DFT results

Sc2O3 in C2/m, No. 12, at the lattice parameters of Ga2O3 by DD-RSH-CAM (remark: doubtful: a control may not isolate what it is meant to, or may not be quite as described) → calculated lowest direct bandgap 6.241 eV [lab value: unstrained Sc2O3 (cubic, Ia-3): band gap 6.0 eV]
MoNi2Ga in P4/mmm by LDA → density of states within about 0.2 eV of the Fermi energy 0.822 states/eV per atom
Zn2TaN3 in Cmc21, No. 36 by HSE06 → calculated lowest direct bandgap 3.554 eV
V5Ni in P2/m, No. 10, +1% (001) biaxial strain by HSE06 → calculated VBM–CBM gap 0.00 eV